## Pt2Mo2Ti3Hf [I4mm, tetragonal], under biaxial strain of +2.4% in the (110) plane, other dimensions fixed
PET-OMat-S (machine-learned potential) results
softest optical mode frequency at q = 0 (negative if unstable): 58.76 cm-1

## ZrScY [P3m1, trigonal]
HSE06 hybrid DFT results
average DOS within approximately ±0.2 eV of the Fermi level: 1.173 states/eV per atom
average electron speed at the Fermi level: 2.284 10⁵ m/s